1. tellurium (Pm-3m, no. 221): vdW-DF3-opt2 near-Fermi-level density of states (DOS, window half-width ≈ 0.2 eV) 0.560 states/eV per atom, mean Fermi velocity ⟨vF⟩ 15.90 10⁵ m/s
2. LaBi (P4/mmm), on the lattice of LaSb: HSE06 near-Fermi-level density of states (DOS, window half-width ≈ 0.2 eV) 0.441 states/eV per atom
3. Co5Mo (Cmmm, no. 65), biaxial ε∥ = -3%, (100) plane: PBEsol near-Fermi-level density of states (DOS, window half-width ≈ 0.2 eV) 1.326 states/eV per atom, spin polarization near EF -18.65 %, maximum spin magnetic moment on a single atom 0.984 Bohr magnetons, strain energy per atom 24.09 meV atom⁻¹, avg. in-plane stress (+ = tension) -12.36 GPa
4. W7V2 (P-3m1, no. 164): BEEF-vdW near-Fermi-level density of states (DOS, window half-width ≈ 0.2 eV) 0.392 states/eV per atom
5. Co4Fe3Si2 (P-3m1, no. 164): LDA near-Fermi-level density of states (DOS, window half-width ≈ 0.2 eV) 0.897 states/eV per atom, spin polarization near EF -48.03 %, maximum spin magnetic moment on a single atom 2.563 Bohr magnetons
6. Heusler FeCo2Si, [001], [110] shear strain component = +1.8%: PBEsol+SOC (remark: doubtful: the average over energy may be far from the value at the Fermi level itself, and can even change the other way) near-Fermi-level density of states (DOS, window half-width ≈ 0.2 eV) 1.183 states/eV per atom
7. GaTi7N2 (Fm-3m, no. 225): AM05 near-Fermi-level density of states (DOS, window half-width ≈ 0.2 eV) 1.000 states/eV per atom
8. Ta2MoSi2 (P4/mbm): BEEF-vdW near-Fermi-level density of states (DOS, window half-width ≈ 0.2 eV) 0.593 states/eV per atom
9. ZrHf2Se4Te2 (P-3m1, no. 164), biaxial ε∥ = +0.5%, (0001) plane: r2SCAN+D3(BJ) near-Fermi-level density of states (DOS, window half-width ≈ 0.2 eV) 0.097 states/eV per atom, strain energy per atom 0.389 meV atom⁻¹, avg. in-plane stress (+ = tension) 0.568 GPa
10. GaAl2Mg (I-4m2, no. 119), in the MgIn2Ga lattice: r²SCAN near-Fermi-level density of states (DOS, window half-width ≈ 0.2 eV) 0.396 states/eV per atom, mean Fermi velocity ⟨vF⟩ 12.22 10⁵ m/s
11. V2MoTe6 (C2/m), +1.5% uniaxial strain along [100]: optB86b-vdW near-Fermi-level density of states (DOS, window half-width ≈ 0.2 eV) 0.424 states/eV per atom
12. GaCo2Zr Heusler alloy, +2% (001) biaxial strain, out-of-plane dimension fixed: rMS-RPBEl near-Fermi-level density of states (DOS, window half-width ≈ 0.2 eV) 0.381 states/eV per atom, mean Fermi velocity ⟨vF⟩ 3.755 10⁵ m/s, spin polarization near EF 80.87 %, maximum spin magnetic moment on a single atom 0.752 Bohr magnetons, strain energy per atom 12.29 meV atom⁻¹, avg. in-plane stress (+ = tension) 6.813 GPa
13. HfZr4Zn5 (P4/mmm), +1.6% uniaxial strain along [100]: PBEsol near-Fermi-level density of states (DOS, window half-width ≈ 0.2 eV) 0.281 states/eV per atom, strain energy per atom 1.008 meV atom⁻¹, uniaxial stress (tension positive) 1.078 GPa
14. Nb5Au3 (P4/mmm): MS1 near-Fermi-level density of states (DOS, window half-width ≈ 0.2 eV) 0.689 states/eV per atom
15. Ni4MnY2Sb3 (P-4m2, no. 115): r²SCAN near-Fermi-level density of states (DOS, window half-width ≈ 0.2 eV) 0.522 states/eV per atom, spin polarization near EF 6.63 %, maximum spin magnetic moment on a single atom 3.920 Bohr magnetons
16. CoTa (Pm-3m, no. 221), -3% (001) biaxial strain, out-of-plane dimension fixed: HSE06 (remark: not the ground state) near-Fermi-level density of states (DOS, window half-width ≈ 0.2 eV) 0.208 states/eV per atom, spin polarization near EF 25.51 %, maximum spin magnetic moment on a single atom 1.825 Bohr magnetons
17. TiCu7 (P-6m2): OFR2 near-Fermi-level density of states (DOS, window half-width ≈ 0.2 eV) 0.543 states/eV per atom
18. CuMn4C2As (P-6m2, no. 187), in the Mn4AuC2As lattice: r²SCAN near-Fermi-level density of states (DOS, window half-width ≈ 0.2 eV) 0.443 states/eV per atom, spin polarization near EF -15.09 %, G_Hill 55.16 GPa, VRH Young's modulus 139.2 GPa, stiffness matrix element C11 205.7 GPa, stiffness matrix element C12 82.48 GPa
19. Au2Ag2Ga (P4/mbm), -3% uniaxial strain along [110]: PBEsol+SOC near-Fermi-level density of states (DOS, window half-width ≈ 0.2 eV) 0.332 states/eV per atom
20. VIrCoGa (F-43m): r²SCAN (remark: doubtful: the average over energy may be far from the value at the Fermi level itself, and can even change the other way) near-Fermi-level density of states (DOS, window half-width ≈ 0.2 eV) 0.348 states/eV per atom
21. Zn3Cu2PdHf3 (P-62m, no. 189): r²SCAN (remark: doubtful: it relaxed to a cell whose proportions differ from the given one's by over 8%) near-Fermi-level density of states (DOS, window half-width ≈ 0.2 eV) 0.702 states/eV per atom
22. PbAg2BaSSe3 (Cm, no. 8), in the BaAg2GeSSe3 lattice: LDA near-Fermi-level density of states (DOS, window half-width ≈ 0.2 eV) 0.561 states/eV per atom
23. Au6Sr2Ge (Fm-3m, no. 225): r²SCAN near-Fermi-level density of states (DOS, window half-width ≈ 0.2 eV) 0.309 states/eV per atom
24. InCu6V (P4/mmm, no. 123), in the VPd6In lattice: r2SCAN+rVV10 near-Fermi-level density of states (DOS, window half-width ≈ 0.2 eV) 0.396 states/eV per atom, spin polarization near EF -15.68 %, maximum spin magnetic moment on a single atom 2.238 Bohr magnetons
25. W5Mo2 (R-3m, no. 166): HSE06 near-Fermi-level density of states (DOS, window half-width ≈ 0.2 eV) 0.368 states/eV per atom, G_Hill 173.2 GPa, VRH Young's modulus 440.8 GPa, stiffness matrix element C11 544.5 GPa, stiffness matrix element C12 203.2 GPa, stiffness matrix element C13 217.9 GPa
26. cerium fluorosulfide (P4/nmm, no. 129), biaxial ε∥ = +0.75%, (001) plane: PBEsol (remark: doubtful) near-Fermi-level density of states (DOS, window half-width ≈ 0.2 eV) 2.407 states/eV per atom
27. Ta2Cr3Ni (R-3m): r2SCAN-L near-Fermi-level density of states (DOS, window half-width ≈ 0.2 eV) 1.366 states/eV per atom
28. SnAgCa4N2 (Amm2, no. 38): rSCAN near-Fermi-level density of states (DOS, window half-width ≈ 0.2 eV) 0.248 states/eV per atom
29. Au3Co2Ti3 (P-62m, no. 189), external pressure of 2 GPa: rMS-RPBEl near-Fermi-level density of states (DOS, window half-width ≈ 0.2 eV) 0.698 states/eV per atom
30. SnAl2BaO6 (P4/mmm, no. 123): optB88-vdW near-Fermi-level density of states (DOS, window half-width ≈ 0.2 eV) 0.238 states/eV per atom
31. Al4Ni2RhIr (R-3m, no. 166): MS-PBEl near-Fermi-level density of states (DOS, window half-width ≈ 0.2 eV) 0.562 states/eV per atom
32. CuRuW (I4mm, no. 107): rMS-RPBEl near-Fermi-level density of states (DOS, window half-width ≈ 0.2 eV) 0.879 states/eV per atom, mean Fermi velocity ⟨vF⟩ 2.220 10⁵ m/s